Calculated properties

wurtzite aluminum nitride [P63mc], substitutional Cr impurity at the Al site, isotropic average, defect density 1e20 cm-3, +1 charge state, 2 unpaired spins, electron-phonon scattering not included by PBEsol (partly with r2SCAN force constants) + T-matrix and Boltzmann transport (remark: the same calculation in r2SCAN missed its lab check on dopants that give free carriers; the defect's scattering is probably a little low; leaves out scattering by the defect's spin or reorientation) -> κ_lat at room temperature with the defect modeled as a pure force-constant perturbation 257 W/(m K)
Si-Ge bond breaking by OH⁻(aq) in SiGe modeled as a SiHF2-GeH3 cluster, 3 extra explicit H2O, [etchant] = 1 M, associative pathway by DLPNO-CCSD(T)/CBS//B3LYP-D4 plus ωB97M-V/SMD solvation (remark: this method missed its lab check; the change with temperature is unreliable; rough, as its top isn't a saddle; ωB97M-V's barriers for Ge and SiGe are far above those from measured etch rates) -> lg(k/s⁻¹) per bond from Eyring theory at 80 °C and c(etchant) = 1 mol/L 4.6
gas-phase reaction ZrCl4 → ZrCl3 + Cl by r2SCAN+rVV10//PBE0-D3(BJ) (remark: not checked against measurements) -> ΔHr(T = 298 K) 482.3 kJ mol⁻¹
dissociation of adsorbed CH3Br into adsorbed CH3 and Br on Mo(321) by rev-vdW-DF2 -> C–Br distance in the transition state, breaking bond 2.33 Å, abs(ν_imag) at the TS, rigid slab 223 cm⁻¹, net QTAIM charge on the adsorbate in the transition state -0.30 e, ZPVE correction to the forward barrier height -0.05 eV
the gas-phase dissociative ionization e⁻ + HNO → NO + H⁺ + 2 e⁻ by ωB97M-V//ωB97X-D3(BJ) (remark: not checked against measurements) -> thermochemical threshold Eth(0 K) 15.44 eV
sinoite (disilicon dinitride oxide), vacancy–H defect pair (V(N)–H(i)), spin-1/2 center with charge +1 and roughly C1 symmetry by DD-PBE0 on HSE06 geometries (remark: this charge is never the stable one) -> N↑ − N↓ summed over all H atoms 0.21 electrons, N↑ − N↓ summed over all N atoms 0.20 electrons, N↑ − N↓ summed over all O atoms 0.07 electrons, N↑ − N↓ summed over all Si atoms 0.52 electrons
amorphous Si3N4 with 4.3 NH2 and 4.3 NH per nm², reaction N-H* + SiMe3(NMe2) → N-SiMe3* + HNMe2 (SiMe3(NMe2) = (dimethylamino)trimethylsilane), 1.16 nm² cell, gas at 10 Pa by transition-state theory on optB88-vdW//r2SCAN+rVV10 (remark: r2SCAN+rVV10 missed its lab check on sticking probabilities; its edge-sharing tetrahedra may be unusually reactive; one patch of a glass that a learned potential made; the slab has a lower form) -> log10 of the net turnover frequency in s⁻¹ at 150 °C, neglecting competing reactions -9.0, log10 of the net turnover frequency in s⁻¹ at 250 °C, neglecting competing reactions -7.8, log10 of the net turnover frequency in s⁻¹ at 350 °C, neglecting competing reactions -6.9, log10 of the net turnover frequency in s⁻¹ at 450 °C, neglecting competing reactions -6.2
ordered Ge0.25Si0.75 [P-4m2], substitutional Pt impurity at the Ge site, ordered phase of the alloy by HSE06 -> distance between Pt and its nearest neighbor Si in the +1 charge state 2.35 Å, magnitude of the Pt displacement from its lattice site for defect charge +1 0.04 Å, distance between Pt and its nearest neighbor Si in the 0 charge state 2.34 Å, magnitude of the Pt displacement from its lattice site for defect charge 0 0.03 Å, distance between Pt and its nearest neighbor Si in the -1 charge state 2.32 Å, magnitude of the Pt displacement from its lattice site for defect charge -1 0.04 Å